{"compound": "α-AlF3(01-12) with one added AlF3 unit", "system": "ligand transfer F* + SiCl4 → Cl* + SiFCl3, which hands Cl to the added Al atom (originally bonded to 5 F; already with 2 Cl in place of as many F), 1.92 nm² cell", "method": "r2SCAN+rVV10", "remark": "not checked against measurements; other bonds change too", "reaction energy before product desorption, relative to the separated reactants [eV]": -0.74}
{"compound": "the gas-phase dissociative electron attachment e⁻ + PH2(SMe) → PH(SMe)⁻ + H", "method": "CCSD(T)//ωB97X-D3(BJ)", "remark": "not checked against measurements", "thermochemical threshold at 0 K [eV]": 1.81}